Computed values

1. Ta2Mn2SiP (space group Pmc21): r2SCAN+rVV10 energy of formation -0.72 eV/atom
2. Sc4Ti2C4NBr (space group P-3m1): DFT-r2SCAN energy of formation -1.12 eV/atom
3. K2PtS (space group Cmcm): DFT-HSE06 energy of formation -0.82 eV/atom
4. ErZnAl (space group P63mc): DFT-r2SCAN energy of formation -0.53 eV/atom
5. VMo7Ge4Si12 (space group P4/mmm): DFT-r2SCAN energy of formation -0.37 eV/atom
6. BaWS4 (space group Pnma): r2SCAN+rVV10 energy of formation -1.24 eV/atom
7. RbBa16V7I48 (space group P-1): r2SCAN+U+rVV10 energy of formation -1.65 eV/atom
8. cotunnite-type CaH2 (space group Pnma): DFT-r2SCAN energy of formation -0.67 eV/atom; vs lab value: formation enthalpy -186.2 kJ/mol (298 K)
9. GaO (space group Pbca): DFT-HSE06 energy of formation -1.67 eV/atom
10. Re3I5Cl4 (space group P21/m): DFT-r2SCAN energy of formation -0.45 eV/atom
11. Re2Al2GeSi (space group P4mm): DFT-r2SCAN energy of formation -0.36 eV/atom
12. Zr12Sn2WTcO32 (space group Fmm2): DFT-r2SCAN energy of formation -3.18 eV/atom
13. SrIrO3 (space group P6322): DFT-r2SCAN energy of formation -1.80 eV/atom
14. GdHfTaO6 (space group P21/c): DFT-r2SCAN energy of formation -3.58 eV/atom
15. NaZrAl4Si (space group P4/nmm), no spin: r2SCAN+rVV10 energy of formation -0.25 eV/atom
16. Ga2Al4O9 (space group C2/c): DFT-HSE06 energy of formation -2.73 eV/atom
17. CsAu (space group Cmmm): r2SCAN+rVV10 energy of formation -0.34 eV/atom
18. Pb2LaCl2F5 (space group I4/mmm): r2SCAN+rVV10 energy of formation -3.01 eV/atom
19. TiV4MoO9 (space group P3): DFT-HSE06 energy of formation -2.65 eV/atom
20. BaSr16Bi7Sc7WO48 (space group P-1): DFT-HSE06 energy of formation -2.48 eV/atom
21. MnCo10Al9 (space group P1): DFT-r2SCAN energy of formation -0.43 eV/atom
22. Ba2PdH4 (space group Pnma): r2SCAN+rVV10 energy of formation -0.59 eV/atom
23. ZnWN2 (space group P63/mmc): DFT-r2SCAN energy of formation -0.38 eV/atom
24. GaAlAs2 (space group R3m): HSE06+D3 energy of formation -0.48 eV/atom